Computed values

r2SCAN on HSE06 geometries predicts that a Si(La) center in hexagonal La2O3 (charge 0, spin 1/2, about Cs symmetry, nucleus: La with 7 O at 2.39 to 2.85 Å, with the most spin, mean of 2 alike) (remark: hardly checked against measurements for such a metal; this charge is never the stable one; probably depends on the cell's size; the orbital term is left out, and may be large; the isotropic part lacks core polarization) has an A_iso(¹³⁹La) of 38.3 MHz and a lanthanum-139 axial hyperfine parameter b (with A∥ = a + 2b) of 10.0 MHz.